First-principles data

## OH/NH-terminated β-Si3N4(0001) (6.0 OH/nm², 6.0 NH/nm²), etch step (*N)SiF3 + HF(g) + NH3(g) → *NH + NH3(g) + SiF4(g) (HF breaking the last Si-N back bond, with NH3 as the proton's relay; once the site has reacted with 2 HF), 1.50 nm² slab model
HSE06-D3(BJ)//r2SCAN+rVV10 results
remark: r2SCAN+rVV10 missed its lab check on barriers; a lower adsorbed state, with the proton already passed, may exist; a proton is already shared or passed in the adsorbed state; the surface is metastable, as it has a lower form
activation energy Ea with respect to the adsorbed reactant state: 1.37 eV